Relaxed structures from a DFT study of the reaction O-H* + In(NMe2)3 → O-In(NMe2)2* + HNMe2 (first ligand exchange) on hydroxylated β-Ga2O3(010), with 5.8 terminal OH and 5.8 bridging OH per nm²

They can include metastable forms and reference structures, such as a clean host or a free molecule. Learned potentials proposed many of the starting structures, and made any amorphous part.

A slab (C4Ga48H43InN2O88), relaxed in r2SCAN+rVV10 with the first 64 atoms held:
186
Lattice="11.595 0 0 -2.9132 11.8541 0 0 0 30" pbc="T T F"
H 0.086 2.013 6
H 5.876 2.017 6.003
H 3.481 5.823 6.08
H 9.279 5.826 6.08
H 0.776 6.104 6.14
H 6.575 6.106 6.142
H 3.143 9.469 6.338
H 8.938 9.467 6.337
O 2.661 6.245 6.365
O 8.458 6.245 6.366
O -0.102 5.953 6.536
O 5.697 5.956 6.537
O 2.764 10.25 6.752
O 8.56 10.249 6.75
O -0.211 1.915 6.909
O 5.583 1.913 6.912
H -0.789 7.461 7.335
H 5.008 7.463 7.335
H 4.661 0.448 7.402
H 10.461 0.448 7.402
H -1.98 11.414 7.382
H 3.818 11.414 7.382
H 4.384 3.201 7.571
H 10.173 3.206 7.567
Ga 0.117 4.928 8.009
Ga 5.914 4.929 8.009
Ga 2.827 6.977 7.999
Ga 8.624 6.977 8
O 1.466 0.061 8.066
O 7.263 0.061 8.067
O -1.32 7.886 8.054
O 4.477 7.888 8.054
O 1.3 11.826 8.139
O 7.098 11.827 8.137
O 1.547 3.789 8.156
O 7.344 3.789 8.156
O 4.306 3.982 8.152
O 10.102 3.982 8.155
O 1.374 8.075 8.207
O 7.172 8.075 8.207
Ga 1.709 9.922 8.244
Ga 7.506 9.922 8.243
Ga 1.116 1.959 8.26
Ga 6.912 1.959 8.261
Ga 2.921 4.041 9.534
Ga 8.717 4.042 9.535
Ga 4.236 1.048 9.645
Ga 10.034 1.049 9.644
O 2.686 2.036 9.598
O 8.483 2.036 9.598
O 0.06 5.902 9.586
O 5.857 5.903 9.587
O 2.857 5.961 9.554
O 8.654 5.961 9.555
Ga -0.029 7.827 9.558
Ga 5.768 7.827 9.558
O 0.17 9.835 9.603
O 5.967 9.835 9.604
Ga -1.381 10.825 9.586
Ga 4.416 10.825 9.586
O 2.834 9.941 9.747
O 8.632 9.941 9.747
O 0.026 1.931 9.768
O 5.823 1.93 9.769
O -1.284 7.874 11.045
O 4.503 7.885 11.05
O 1.539 3.857 11.13
O 7.337 3.853 11.142
O 4.143 3.987 11.053
O 9.932 3.98 11.081
Ga -0.05 4.834 11.072
Ga 5.762 4.841 11.077
Ga 2.905 6.992 11.079
Ga 8.697 7.007 11.064
O 1.336 8.002 11.138
O 7.127 8.01 11.131
O 4.397 11.827 11.146
O 4.277 0.046 11.188
O 10.07 0.047 11.183
Ga 1.329 1.873 11.216
Ga 7.122 1.887 11.218
Ga 1.554 9.99 11.209
Ga 7.347 9.988 11.205
O -1.4 11.816 11.152
O 2.763 2.058 12.642
Ga 2.963 4.047 12.563
Ga 8.777 4.055 12.641
O 0.045 5.876 12.591
O 5.824 5.901 12.58
O 2.839 5.973 12.615
O 8.607 5.968 12.578
Ga -0.094 7.796 12.557
Ga 5.674 7.815 12.57
O 0.11 9.789 12.641
O 5.899 9.796 12.631
Ga 4.347 1.071 12.728
Ga 10.146 1.077 12.713
O 5.959 1.939 12.74
O 0.155 1.95 12.729
O 8.569 2.071 12.664
O 2.726 9.922 12.732
O 8.52 9.935 12.726
Ga -1.461 10.798 12.694
Ga 4.331 10.809 12.686
O 4.249 3.973 14.014
O -1.368 7.844 14.014
Ga 0 4.847 14.106
Ga 5.836 4.878 14.108
Ga 8.646 6.952 14.11
O 4.445 7.877 14.109
O 7.109 7.972 14.118
O 4.281 0.029 14.244
O 10.077 0.041 14.226
Ga 1.394 1.882 14.244
Ga 7.233 1.912 14.224
O 1.581 3.884 14.181
O 7.396 3.92 14.208
O 9.966 4.079 14.155
Ga 2.876 6.978 14.162
O 1.288 7.94 14.177
Ga 1.463 9.96 14.212
Ga 7.261 9.99 14.205
O -1.437 11.819 14.236
O 4.382 11.825 14.221
Ga 3.171 3.961 15.513
Ga 5.762 7.817 15.509
Ga -0.261 7.881 15.515
O 2.795 2.116 15.583
O 8.576 2.143 15.638
O 5.686 5.922 15.574
O 0.178 5.96 15.642
O 0.065 9.722 15.571
O 5.857 9.721 15.556
O 0.044 1.932 15.659
O 5.898 1.934 15.683
O 2.755 5.875 15.697
O 8.647 6.019 15.704
O 2.759 9.841 15.725
O 8.554 9.907 15.725
Ga 4.391 10.777 15.747
Ga 4.249 1.037 15.812
Ga 10.013 1.033 15.789
Ga 8.805 4.042 15.821
Ga -1.389 10.82 15.79
H 1.787 5.92 15.903
H -0.121 2.791 16.12
H -0.332 5.422 16.322
H 9.197 6.554 16.344
H 6.463 1.588 16.398
H 2.219 10.246 16.442
H 8.014 10.302 16.448
O 10.522 4.046 16.771
O -1.274 7.58 17.043
O 4.215 3.913 17.08
O 10.172 0.004 17.275
O 6.12 7.596 17.346
O 4.398 11.721 17.301
O 1.544 11.852 17.284
H -1.644 8.384 17.421
O -1.219 11.509 17.443
In 5.812 5.376 17.576
H 6.375 11.715 17.65
H 0.917 0.164 17.7
H 10.455 3.968 17.725
N 7.709 4.273 17.681
H 0.661 11.698 17.668
H 3.521 11.678 17.714
H 3.76 3.999 17.934
H 6.047 8.362 17.921
H 6.547 2.506 17.951
H 8.902 5.989 18.182
H 8.271 2.299 18.288
H 3.272 6.716 18.339
C 7.427 2.991 18.368
C 8.504 5.087 18.638
H 9.341 4.51 19.053
N 4.677 5.502 19.338
C 3.752 6.625 19.318
H 7.225 3.161 19.43
H 7.898 5.376 19.505
H 4.225 7.596 19.547
H 2.962 6.476 20.068
C 5.306 5.402 20.639
H 5.96 4.529 20.692
H 5.901 6.291 20.919
H 4.541 5.282 21.419

A slab (C4Ga48H43InN2O88), relaxed in r2SCAN+rVV10 with the first 64 atoms held:
186
Lattice="11.595 0 0 -2.9132 11.8541 0 0 0 30" pbc="T T F"
H 0.086 2.013 6
H 5.876 2.017 6.003
H 3.481 5.823 6.08
H 9.279 5.826 6.08
H 0.776 6.104 6.14
H 6.575 6.106 6.142
H 3.143 9.469 6.338
H 8.938 9.467 6.337
O 2.661 6.245 6.365
O 8.458 6.245 6.366
O -0.102 5.953 6.536
O 5.697 5.956 6.537
O 2.764 10.25 6.752
O 8.56 10.249 6.75
O -0.211 1.915 6.909
O 5.583 1.913 6.912
H -0.789 7.461 7.335
H 5.008 7.463 7.335
H 4.661 0.448 7.402
H 10.461 0.448 7.402
H -1.98 11.414 7.382
H 3.818 11.414 7.382
H 4.384 3.201 7.571
H 10.173 3.206 7.567
Ga 0.117 4.928 8.009
Ga 5.914 4.929 8.009
Ga 2.827 6.977 7.999
Ga 8.624 6.977 8
O 1.466 0.061 8.066
O 7.263 0.061 8.067
O -1.32 7.886 8.054
O 4.477 7.888 8.054
O 1.3 11.826 8.139
O 7.098 11.827 8.137
O 1.547 3.789 8.156
O 7.344 3.789 8.156
O 4.306 3.982 8.152
O 10.102 3.982 8.155
O 1.374 8.075 8.207
O 7.172 8.075 8.207
Ga 1.709 9.922 8.244
Ga 7.506 9.922 8.243
Ga 1.116 1.959 8.26
Ga 6.912 1.959 8.261
Ga 2.921 4.041 9.534
Ga 8.717 4.042 9.535
Ga 4.236 1.048 9.645
Ga 10.034 1.049 9.644
O 2.686 2.036 9.598
O 8.483 2.036 9.598
O 0.06 5.902 9.586
O 5.857 5.903 9.587
O 2.857 5.961 9.554
O 8.654 5.961 9.555
Ga -0.029 7.827 9.558
Ga 5.768 7.827 9.558
O 0.17 9.835 9.603
O 5.967 9.835 9.604
Ga -1.381 10.825 9.586
Ga 4.416 10.825 9.586
O 2.834 9.941 9.747
O 8.632 9.941 9.747
O 0.026 1.931 9.768
O 5.823 1.93 9.769
O -1.283 7.875 11.045
O 4.504 7.884 11.05
O 1.539 3.857 11.129
O 7.337 3.853 11.142
O 4.144 3.986 11.053
O 9.932 3.981 11.082
Ga -0.05 4.834 11.072
Ga 5.763 4.84 11.075
Ga 2.905 6.992 11.078
Ga 8.697 7.007 11.064
O 1.336 8.003 11.139
O 7.127 8.01 11.131
O 4.397 11.827 11.147
O 4.278 0.046 11.189
O 10.071 0.046 11.183
Ga 1.329 1.873 11.216
Ga 7.123 1.887 11.218
Ga 1.556 9.99 11.209
Ga 7.346 9.988 11.206
O -1.4 11.815 11.152
O 2.763 2.057 12.64
Ga 2.963 4.045 12.561
Ga 8.777 4.055 12.642
O 0.045 5.877 12.591
O 5.824 5.901 12.579
O 2.839 5.972 12.613
O 8.608 5.968 12.578
Ga -0.094 7.797 12.557
Ga 5.674 7.815 12.57
O 0.111 9.79 12.642
O 5.898 9.795 12.633
Ga 4.347 1.071 12.728
Ga 10.146 1.076 12.714
O 0.155 1.95 12.73
O 5.96 1.939 12.742
O 8.569 2.07 12.664
O 2.727 9.923 12.732
O 8.519 9.933 12.727
Ga -1.462 10.796 12.693
Ga 4.332 10.812 12.688
O 4.25 3.971 14.013
O -1.367 7.847 14.014
Ga 0.003 4.849 14.107
Ga 5.838 4.875 14.103
Ga 8.647 6.955 14.109
O 4.445 7.873 14.107
O 7.108 7.969 14.122
O 4.286 0.03 14.246
O 10.075 0.039 14.226
Ga 1.395 1.881 14.243
Ga 7.232 1.915 14.226
O 1.581 3.884 14.181
O 7.4 3.92 14.205
O 9.968 4.08 14.156
Ga 2.874 6.976 14.159
O 1.288 7.941 14.175
Ga 1.465 9.962 14.211
Ga 7.262 9.988 14.209
O -1.436 11.818 14.234
O 4.379 11.826 14.226
Ga 3.17 3.96 15.511
Ga 5.753 7.81 15.509
Ga -0.256 7.882 15.515
O 2.797 2.115 15.576
O 8.577 2.145 15.636
O 5.691 5.912 15.574
O 0.181 5.962 15.641
O 0.067 9.724 15.571
O 5.858 9.714 15.56
O 0.046 1.928 15.66
O 5.889 1.958 15.688
O 2.759 5.877 15.694
O 8.653 6.025 15.704
O 2.761 9.838 15.723
O 8.553 9.912 15.729
Ga 4.393 10.775 15.75
Ga 4.25 1.037 15.814
Ga 10.011 1.032 15.788
Ga 8.814 4.046 15.822
Ga -1.388 10.82 15.788
H 1.793 5.926 15.909
H -0.118 2.787 16.121
H -0.326 5.424 16.323
H 9.204 6.559 16.342
H 6.454 1.619 16.406
H 2.222 10.237 16.442
H 8.015 10.317 16.449
O 10.532 4.046 16.772
O -1.264 7.586 17.046
O 4.155 3.919 17.119
O 4.465 0.001 17.287
O 4.399 11.716 17.304
O 7.255 11.851 17.27
O 6.039 7.574 17.356
H -1.611 8.394 17.437
O -1.209 11.518 17.437
In 5.801 5.352 17.571
H 6.371 11.71 17.645
H 0.939 0.194 17.687
H 10.467 3.966 17.726
N 7.73 4.27 17.669
H 0.668 11.702 17.669
H 3.52 11.679 17.712
H 3.652 4.209 17.899
H 6.047 8.339 17.935
H 6.67 2.441 17.979
H 8.812 6.06 18.159
H 8.406 2.335 18.278
C 7.528 2.981 18.372
C 8.478 5.134 18.619
H 9.355 4.618 19.03
H 4.272 7.498 19.291
H 7.341 3.151 19.436
N 4.753 5.458 19.383
H 7.855 5.382 19.488
H 5.046 3.439 19.89
C 4.563 6.743 20.023
C 4.989 4.42 20.368
H 5.453 7.114 20.563
H 3.754 6.675 20.763
H 5.911 4.561 20.963
H 4.159 4.386 21.088

A slab (C4Ga48H43InN2O88), relaxed in r2SCAN+rVV10 with the first 64 atoms held:
186
Lattice="11.595 0 0 -2.9132 11.8541 0 0 0 30" pbc="T T F"
H 0.086 2.013 6
H 5.876 2.017 6.003
H 3.481 5.823 6.08
H 9.279 5.826 6.08
H 0.776 6.104 6.14
H 6.575 6.106 6.142
H 3.143 9.469 6.338
H 8.938 9.467 6.337
O 2.661 6.245 6.366
O 8.458 6.245 6.366
O -0.102 5.953 6.536
O 5.697 5.956 6.538
O 8.56 10.249 6.75
O 2.764 10.25 6.752
O -0.211 1.915 6.909
O 5.583 1.913 6.912
H -0.789 7.461 7.334
H 5.008 7.463 7.335
H 4.661 0.448 7.402
H 10.461 0.448 7.402
H -1.98 11.414 7.382
H 3.818 11.414 7.382
H 4.384 3.201 7.571
H 10.173 3.206 7.567
Ga 0.117 4.928 8.009
Ga 5.914 4.929 8.009
Ga 2.827 6.977 7.999
Ga 8.624 6.977 8
O 1.466 0.061 8.066
O 7.262 0.062 8.067
O -1.32 7.886 8.054
O 4.476 7.888 8.054
O 1.3 11.826 8.138
O 7.098 11.827 8.137
O 1.547 3.789 8.156
O 7.344 3.789 8.156
O 4.306 3.982 8.152
O 10.102 3.982 8.155
O 1.374 8.075 8.206
O 7.172 8.075 8.206
Ga 1.709 9.922 8.244
Ga 7.506 9.922 8.244
Ga 1.116 1.959 8.26
Ga 6.912 1.959 8.261
Ga 2.921 4.041 9.534
Ga 8.717 4.042 9.535
Ga 4.236 1.048 9.644
Ga 10.034 1.049 9.644
O 2.686 2.036 9.598
O 8.483 2.036 9.598
O 0.06 5.902 9.586
O 5.857 5.903 9.587
O 2.857 5.961 9.554
O 8.654 5.961 9.554
Ga -0.03 7.827 9.558
Ga 5.768 7.827 9.558
O 0.17 9.834 9.603
O 5.967 9.835 9.604
Ga -1.381 10.825 9.586
Ga 4.416 10.825 9.586
O 2.834 9.941 9.747
O 8.632 9.941 9.747
O 0.026 1.931 9.768
O 5.823 1.93 9.769
O -1.286 7.874 11.043
O 1.538 3.856 11.13
O 7.338 3.855 11.142
O 4.146 3.985 11.051
O 9.931 3.982 11.083
Ga -0.051 4.835 11.074
Ga 5.764 4.843 11.081
Ga 2.904 6.996 11.073
Ga 8.696 7.005 11.065
O 4.505 7.884 11.05
O 1.333 8.003 11.137
O 7.127 8.01 11.133
O 4.397 11.827 11.146
O 4.276 0.045 11.185
O 10.071 0.047 11.184
Ga 1.327 1.873 11.219
Ga 7.125 1.889 11.218
Ga 1.553 9.989 11.206
Ga 7.347 9.988 11.207
O -1.401 11.816 11.153
O 2.763 2.06 12.647
Ga 2.965 4.048 12.556
Ga 8.776 4.057 12.647
O 0.043 5.878 12.593
O 5.824 5.899 12.589
O 2.833 5.973 12.604
O 8.607 5.971 12.581
Ga -0.1 7.797 12.556
Ga 5.675 7.812 12.572
O 0.106 9.792 12.638
O 5.897 9.794 12.633
Ga 4.349 1.077 12.716
Ga 10.145 1.075 12.716
O 0.156 1.947 12.734
O 5.961 1.94 12.741
O 8.569 2.07 12.662
O 2.726 9.918 12.727
O 8.518 9.933 12.731
Ga -1.465 10.801 12.697
Ga 4.33 10.81 12.685
O 4.248 3.98 14.007
O -1.372 7.855 14.014
Ga -0.004 4.851 14.112
Ga 5.839 4.88 14.123
Ga 2.864 6.982 14.144
Ga 8.642 6.959 14.113
O 4.439 7.87 14.102
O 7.095 7.965 14.132
O 4.28 0.023 14.226
O 10.077 0.036 14.227
Ga 7.237 1.918 14.226
O 1.577 3.884 14.185
O 7.397 3.918 14.206
O 9.964 4.078 14.159
O 1.28 7.946 14.166
Ga 1.458 9.956 14.201
Ga 7.254 9.983 14.21
O -1.432 11.822 14.242
O 4.377 11.825 14.222
Ga 1.394 1.885 14.253
Ga 3.158 3.981 15.496
Ga 5.723 7.805 15.518
Ga -0.262 7.884 15.515
O 2.81 2.129 15.6
O 8.58 2.14 15.633
O 5.694 5.903 15.606
O 0.183 5.969 15.639
O 0.069 9.728 15.572
O 5.852 9.713 15.56
O 0.05 1.928 15.666
O 5.894 1.933 15.693
O 2.764 5.891 15.675
O 8.661 6.03 15.703
O 2.759 9.838 15.715
O 8.549 9.904 15.729
Ga 4.391 10.776 15.745
Ga 4.252 1.019 15.783
Ga 10.015 1.031 15.789
Ga 8.808 4.044 15.842
Ga -1.395 10.814 15.792
H 1.805 5.94 15.913
H -0.122 2.79 16.125
H -0.323 5.423 16.319
H 9.207 6.564 16.345
H 6.461 1.546 16.39
H 2.217 10.209 16.442
H 8.009 10.306 16.45
O 10.551 4.043 16.76
O 4.102 4.042 17.127
O -1.259 7.592 17.05
O 4.436 0.048 17.304
O 4.378 11.734 17.291
O 7.26 11.847 17.27
O 5.877 7.597 17.381
H -1.604 8.397 17.448
O -1.224 11.51 17.443
N 7.746 4.278 17.649
In 5.795 5.377 17.629
H 0.905 0.154 17.703
H 3.926 3.292 17.704
H 10.487 3.989 17.717
H 0.631 11.727 17.659
H 3.508 11.673 17.713
H 6.38 11.718 17.656
H 6.691 2.443 17.9
H 5.87 8.37 17.95
H 8.898 6.025 18.157
H 8.376 2.383 18.416
C 7.482 3.016 18.374
C 8.519 5.112 18.609
H 9.369 4.556 19.026
H 7.166 3.237 19.399
H 7.885 5.367 19.467
N 5.417 5.384 19.679
H 4.647 3.429 19.784
H 3.394 4.683 19.931
H 6.065 7.347 20.046
H 4.298 7.176 20.106
C 4.443 4.433 20.172
C 5.255 6.669 20.327
H 4.509 4.364 21.267
H 5.303 6.545 21.418

A slab (C4Ga48H43InN2O88), relaxed in r2SCAN+rVV10 with the first 64 atoms held:
186
Lattice="11.595 0 0 -2.9132 11.8541 0 0 0 30" pbc="T T F"
H 0.086 2.013 6
H 5.876 2.017 6.003
H 3.481 5.823 6.08
H 9.279 5.826 6.08
H 0.776 6.104 6.14
H 6.575 6.106 6.142
H 3.143 9.469 6.338
H 8.938 9.467 6.337
O 2.661 6.245 6.365
O 8.458 6.245 6.366
O -0.102 5.953 6.536
O 5.697 5.956 6.537
O 2.764 10.25 6.752
O 8.56 10.249 6.75
O -0.211 1.915 6.909
O 5.583 1.913 6.912
H -0.789 7.461 7.335
H 5.008 7.463 7.335
H 4.661 0.448 7.402
H 10.461 0.448 7.402
H -1.98 11.414 7.382
H 3.818 11.414 7.382
H 4.384 3.201 7.571
H 10.173 3.206 7.567
Ga 0.117 4.928 8.009
Ga 5.914 4.929 8.009
Ga 2.827 6.977 7.999
Ga 8.624 6.977 8
O 1.466 0.061 8.066
O 7.263 0.061 8.067
O -1.32 7.886 8.054
O 4.477 7.888 8.054
O 1.3 11.826 8.139
O 7.098 11.827 8.137
O 1.547 3.789 8.156
O 7.344 3.789 8.156
O 4.306 3.982 8.152
O 10.102 3.982 8.155
O 1.374 8.075 8.207
O 7.172 8.075 8.207
Ga 1.709 9.922 8.244
Ga 7.506 9.922 8.243
Ga 1.116 1.959 8.26
Ga 6.912 1.959 8.261
Ga 2.921 4.041 9.534
Ga 8.717 4.042 9.535
Ga 4.236 1.048 9.645
Ga 10.034 1.049 9.644
O 2.686 2.036 9.598
O 8.483 2.036 9.598
O 0.06 5.902 9.586
O 5.857 5.903 9.587
O 2.857 5.961 9.554
O 8.654 5.961 9.555
Ga -0.029 7.827 9.558
Ga 5.768 7.827 9.558
O 0.17 9.835 9.603
O 5.967 9.835 9.604
Ga -1.381 10.825 9.586
Ga 4.416 10.825 9.586
O 2.834 9.941 9.747
O 8.632 9.941 9.747
O 0.026 1.931 9.768
O 5.823 1.93 9.769
O 9.951 3.979 11.045
O -1.294 7.889 11.035
O 4.506 7.877 11.045
O 1.538 3.856 11.138
O 7.341 3.855 11.122
O 4.147 4.001 11.055
Ga -0.039 4.846 11.08
Ga 5.767 4.853 11.093
Ga 2.891 7.013 11.059
Ga 8.697 7.007 11.062
O 1.324 8.024 11.136
O 4.263 0.049 11.189
O 10.077 0.033 11.177
Ga 1.328 1.877 11.224
Ga 7.134 1.87 11.221
O 7.123 8.006 11.151
Ga 1.544 10.001 11.208
Ga 7.347 9.981 11.216
O -1.41 11.818 11.157
O 4.402 11.807 11.155
O 8.579 2.05 12.638
Ga 8.778 4.026 12.559
Ga 2.978 4.069 12.568
O 0.038 5.913 12.586
O 5.851 5.886 12.625
O 2.798 5.986 12.58
O 8.622 5.956 12.568
Ga -0.132 7.829 12.557
Ga 5.66 7.797 12.575
Ga 4.35 1.069 12.735
Ga 10.149 1.068 12.7
O 5.961 1.929 12.709
O 2.773 2.079 12.661
O 0.079 9.812 12.656
O 5.894 9.779 12.671
O 2.706 9.938 12.741
O 8.506 9.918 12.746
Ga -1.494 10.822 12.714
Ga 4.326 10.802 12.701
O 0.172 1.925 12.751
O 10.092 4.003 14.005
O 4.23 4.065 14.024
O -1.439 7.849 14.01
O 4.383 7.867 14.037
O 7.474 3.927 14.129
Ga 0.061 4.917 14.119
Ga 8.586 6.926 14.108
Ga 2.786 6.987 14.115
O 1.609 3.934 14.196
Ga 5.871 4.824 14.153
O 7.05 7.943 14.231
O 1.217 7.96 14.15
Ga 7.257 9.931 14.25
Ga 1.438 9.991 14.218
O 7.198 11.85 14.218
O 1.461 0.001 14.254
O 4.261 0.05 14.262
Ga 1.449 1.929 14.254
Ga 7.108 1.905 14.307
O 4.392 11.813 14.251
Ga 8.972 3.965 15.503
Ga -0.323 7.883 15.496
O 8.593 2.117 15.604
O 2.798 2.172 15.64
O 5.831 2.206 15.574
Ga 3.185 4.023 15.567
O 8.611 5.866 15.647
Ga 5.486 7.816 15.555
O 0.077 9.708 15.619
Ga 10.059 1.064 15.689
O 0.07 1.985 15.706
O 5.85 5.909 15.67
O 0.018 5.985 15.668
O 2.769 5.955 15.656
O 5.856 9.695 15.659
O 2.752 9.867 15.732
O 8.614 9.95 15.737
Ga 4.381 1.2 15.779
Ga 4.392 10.785 15.765
Ga -1.322 10.881 15.809
H -0.13 2.822 16.186
H 8.787 9.101 16.197
H 3.318 6.446 16.328
H 5.344 5.421 16.377
H -0.451 5.492 16.38
H 9.063 6.363 16.366
H 2.202 10.323 16.413
O 10.237 4.006 16.891
O -1.648 7.819 16.861
O 4.404 7.559 17.046
O 4.256 4.228 17.073
H 7.447 11.058 17.143
O 4.53 0.058 17.218
O 10.016 0.103 17.261
H 1.421 0.761 17.332
H 3.931 8.352 17.316
O 4.208 11.616 17.413
O -1.164 11.71 17.402
H 6.945 2.887 17.463
H 0.733 11.773 17.605
H 3.245 11.82 17.557
H 9.828 3.517 17.651
H 3.816 4.701 17.785
H -1.374 8.057 17.751
H 7.572 4.407 18.151
C 7.359 3.347 18.365
H 5.837 9.488 18.688
In 8.544 0.605 18.753
N 8.591 2.679 18.798
H 6.572 3.34 19.133
H 7.38 9.642 19.558
C 6.281 9.711 19.662
H 9.291 4.312 19.919
C 9.065 3.246 20.06
N 5.828 10.994 20.16
H 5.975 8.907 20.346
H 9.986 2.753 20.382
H 8.331 3.179 20.877
C 6.394 11.294 21.46
H 7.497 11.313 21.469
H 8.951 0.406 21.824
H 6.083 10.534 22.191

A slab (Ga48H32O88), relaxed in r2SCAN+rVV10 with the first 64 atoms held:
168
Lattice="11.595 0 0 -2.9132 11.8541 0 0 0 30" pbc="T T F"
H 0.086 2.013 6
H 5.876 2.017 6.003
H 3.481 5.823 6.08
H 9.279 5.826 6.08
H 0.776 6.104 6.14
H 6.575 6.106 6.142
H 3.143 9.469 6.338
H 8.938 9.467 6.337
O 2.661 6.245 6.366
O 8.458 6.245 6.366
O -0.102 5.953 6.536
O 5.697 5.956 6.538
O 8.56 10.249 6.75
O 2.764 10.25 6.752
O -0.211 1.915 6.909
O 5.583 1.913 6.912
H -0.789 7.461 7.334
H 5.008 7.463 7.335
H 4.661 0.448 7.402
H 10.461 0.448 7.402
H -1.98 11.414 7.382
H 3.818 11.414 7.382
H 4.384 3.201 7.571
H 10.173 3.206 7.567
Ga 0.117 4.928 8.009
Ga 5.914 4.929 8.009
Ga 2.827 6.977 7.999
Ga 8.624 6.977 8
O 1.466 0.061 8.066
O 7.262 0.062 8.067
O -1.32 7.886 8.054
O 4.476 7.888 8.054
O 1.3 11.826 8.138
O 7.098 11.827 8.137
O 1.547 3.789 8.156
O 7.344 3.789 8.156
O 4.306 3.982 8.152
O 10.102 3.982 8.155
O 1.374 8.075 8.206
O 7.172 8.075 8.206
Ga 1.709 9.922 8.244
Ga 7.506 9.922 8.244
Ga 1.116 1.959 8.26
Ga 6.912 1.959 8.261
Ga 2.921 4.041 9.534
Ga 8.717 4.042 9.535
Ga 4.236 1.048 9.644
Ga 10.034 1.049 9.644
O 2.686 2.036 9.598
O 8.483 2.036 9.598
O 0.06 5.902 9.586
O 5.857 5.903 9.587
O 2.857 5.961 9.554
O 8.654 5.961 9.554
Ga -0.03 7.827 9.558
Ga 5.768 7.827 9.558
O 0.17 9.834 9.603
O 5.967 9.835 9.604
Ga -1.381 10.825 9.586
Ga 4.416 10.825 9.586
O 2.834 9.941 9.747
O 8.632 9.941 9.747
O 0.026 1.931 9.768
O 5.823 1.93 9.769
O 4.151 3.978 11.046
O -1.291 7.876 11.043
O 4.506 7.886 11.039
O 1.542 3.848 11.13
O 7.339 3.849 11.134
O 9.947 3.982 11.052
Ga -0.035 4.842 11.075
Ga 5.763 4.839 11.07
Ga 2.901 7.005 11.07
Ga 8.694 7.003 11.071
O 1.331 8.011 11.141
O 7.128 8.016 11.138
O 4.276 0.046 11.188
O 10.074 0.049 11.188
Ga 1.329 1.869 11.214
Ga 7.128 1.871 11.221
Ga 1.55 9.989 11.216
Ga 7.344 9.993 11.211
O -1.401 11.814 11.155
O 4.394 11.815 11.157
Ga 2.984 4.047 12.558
Ga 8.784 4.045 12.571
O 0.05 5.892 12.587
O 5.843 5.905 12.569
O 2.821 5.964 12.588
O 8.61 5.963 12.589
Ga -0.124 7.809 12.569
Ga 5.67 7.824 12.565
O 0.095 9.792 12.648
O 5.887 9.81 12.648
Ga 4.36 1.059 12.732
Ga 10.148 1.065 12.732
O 0.17 1.927 12.74
O 5.973 1.921 12.745
O 2.78 2.054 12.654
O 8.574 2.062 12.655
O 8.501 9.943 12.744
Ga -1.474 10.8 12.702
Ga 4.315 10.817 12.715
O 2.704 9.943 12.753
O 4.296 4.001 13.999
O 10.08 4.002 14.018
O -1.412 7.851 14.02
O 4.377 7.856 14.015
O 1.654 3.912 14.148
Ga 0.081 4.869 14.108
Ga 5.88 4.895 14.087
Ga 2.799 6.957 14.134
Ga 8.591 6.975 14.124
Ga 1.431 1.885 14.222
O 7.432 3.912 14.176
O 1.243 7.94 14.176
O 7.032 7.956 14.151
Ga 1.442 9.958 14.242
Ga 7.234 9.971 14.228
O -1.417 11.816 14.245
O 4.267 0.034 14.258
O 10.074 0.05 14.265
Ga 7.216 1.901 14.261
O 4.365 11.832 14.264
Ga 3.204 3.998 15.505
Ga 9.004 4.012 15.543
Ga -0.299 7.832 15.535
Ga 5.492 7.857 15.526
O 0.053 2.02 15.623
O 2.769 2.165 15.641
O 8.592 2.169 15.623
O 0.086 5.923 15.632
O 5.889 5.959 15.607
O 0.04 9.689 15.594
O 5.841 9.702 15.588
O 5.823 1.963 15.653
O 2.851 5.889 15.672
O 8.624 5.921 15.659
O 8.537 9.883 15.733
Ga 4.207 1.03 15.822
Ga 10.035 1.066 15.825
O 2.743 9.908 15.752
Ga -1.407 10.796 15.794
Ga 4.399 10.814 15.813
H 5.758 2.748 16.228
H -0.402 5.433 16.345
H 5.434 5.473 16.334
H 9.16 6.423 16.339
H 3.381 6.399 16.354
H 8.003 10.304 16.446
H 0.498 2.149 16.469
H 2.206 10.318 16.471
O 4.523 4.041 16.864
O 10.182 4.126 16.985
O -1.359 7.524 17.028
O 4.426 7.526 17.012
O 4.405 -0.001 17.289
O 10.28 0.028 17.286
H -1.752 8.313 17.413
H 4.023 8.304 17.408
O -1.314 11.628 17.39
O 4.596 11.551 17.441
H 6.711 0.155 17.729
H 0.622 11.708 17.696
H 6.494 11.734 17.693
H -2.202 11.799 17.735
H 4.218 4.023 17.774
H 9.784 4.442 17.801
